DFT results

At the r²SCAN level, a neutral Sr vacancy in SrNiO3 (space group Pm-3m) (40-atom cell) (remark: doubtful: the cells may be in different spin or electronic states, so their differences needn't come from the stated change) shows a density of states within about 0.4 eV of the Fermi level of 0.843 states/eV per atom, a net spin moment of the cell of 7.144 μB and a largest spin moment on one atom of 0.430 μB.

At the GGA-PBEsol level, Zr3PdNiCuAl3 (space group P-6) shows a density of states within about 0.4 eV of the Fermi level of 0.639 states/eV per atom.

At the r2SCAN+rVV10 level, a neutral Ge-site vacancy (site 1 of 3) in Fe11Ge5 (space group Pm-3m) (32-atom cell) shows a density of states within about 0.4 eV of the Fermi level of 0.668 states/eV per atom, a spin polarisation near the Fermi level of -43.85 %, a net spin moment of the cell of 53.93 μB and a largest spin moment on one atom of 2.826 μB.

At the r2SCAN+D3(BJ) level, Hf2STe3 (space group C2/m) shows a density of states within about 0.4 eV of the Fermi level of 0.164 states/eV per atom.

At the r²SCAN level, substitutional Sn on the Ga site in Ti3GaCN (space group P-3m1) (1 in 8) shows a density of states within about 0.4 eV of the Fermi level of 0.392 states/eV per atom.

At the GGA-PBEsol level, Sr substituting for Ba in BaCaPtAl (space group R3m) (1 in 7) shows a density of states within about 0.4 eV of the Fermi level of 0.875 states/eV per atom.

According to optB88-vdW, a neutral Zn interstitial in ZnCr2Te4 (space group Fd-3m) (28-atom cell) has a density of states within about 0.4 eV of the Fermi level of 0.289 states/eV per atom, a spin polarisation near the Fermi level of 76.93 %, a net spin moment of the cell of 25.75 μB and a largest spin moment on one atom of 3.555 μB.

At the MS-B86bl level, Nb4Cr3 (space group P6/mmm) shows a density of states within about 0.4 eV of the Fermi level of 0.982 states/eV per atom.

According to r2SCAN+rVV10, Pb substituting for Mg in MgAu3Cu (space group C2/c) (1 in 6) has a density of states within about 0.4 eV of the Fermi level of 0.272 states/eV per atom.

At the r²SCAN level, a neutral Au-site vacancy (8-fold site) in Ca4RhAu3 (space group R-3m) (32-atom cell) shows a density of states within about 0.4 eV of the Fermi level of 0.459 states/eV per atom.

At the DFT-LDA level, Y3AgAl3Ge2 (space group P31m) shows a density of states within about 0.4 eV of the Fermi level of 0.424 states/eV per atom.

According to r2SCAN+D3(BJ)-ATM, Au2Ag (space group Cmcm) has a density of states within about 0.4 eV of the Fermi level of 0.259 states/eV per atom.

According to r²SCAN, Au substituting for Co in CoCu6Al (space group R-3m) (1 in 4) has a density of states within about 0.4 eV of the Fermi level of 0.332 states/eV per atom, a spin polarisation near the Fermi level of -12.02 %, a net spin moment of the cell of 5.581 μB and a largest spin moment on one atom of 1.879 μB.

At the r²SCAN level, IrPt4 (space group I4/m) shows a density of states within about 0.4 eV of the Fermi level of 1.362 states/eV per atom.

At the GGA-PBEsol level, Co2PtNi6 (space group C2/m) shows a density of states within about 0.4 eV of the Fermi level of 1.327 states/eV per atom, a spin polarisation near the Fermi level of -63.07 % and a largest spin moment on one atom of 1.737 μB.

At the r²SCAN level, a neutral Zn-site vacancy in B2 ScZn (32-atom cell) shows a density of states within about 0.4 eV of the Fermi level of 0.802 states/eV per atom.

According to HSE, Hf substituting for Y in Y2Sc6O (space group Fm-3m) (1 in 8) has a density of states within about 0.4 eV of the Fermi level of 1.173 states/eV per atom.

According to r²SCAN, substitutional Co on the Ni site (site 1 of 2) in PtNi2Cu3Al6 (space group P4mm) (1 in 8) has a density of states within about 0.4 eV of the Fermi level of 0.265 states/eV per atom.

According to v2-sregTM, TiCuAl4 (space group I4/mmm) has a density of states within about 0.4 eV of the Fermi level of 0.791 states/eV per atom.

At the OFR2 level, Sc4Mo4B5C (space group P1) shows a density of states within about 0.4 eV of the Fermi level of 0.477 states/eV per atom.

At the BEEF-vdW level, HfPdCu (space group P4/nmm) shows a density of states within about 0.4 eV of the Fermi level of 0.358 states/eV per atom.

At the HSE level, substitutional Na on the Ti site (8-fold site) in Ti5Ge3 (space group P63/mcm) (1 in 20) shows a density of states within about 0.4 eV of the Fermi level of 0.417 states/eV per atom.

According to SCAN, SrInN (space group P4/nmm) has a density of states within about 0.4 eV of the Fermi level of 0.157 states/eV per atom.

According to HSE, neutral antisite vanadium on the Nb sublattice in Nb2V5Mo5 (space group C2/m) (36-atom cell) has a density of states within about 0.4 eV of the Fermi level of 0.727 states/eV per atom.